Calculated properties

According to r2SCAN meta-GGA, Ta3Nb3C2N4 (C2) (remark: doubtful: it includes the strain energy of another functional's geometry) has an E_mix (ref. TaNbN2 and TaNbC2, both C2) of -51.65 meV/atom.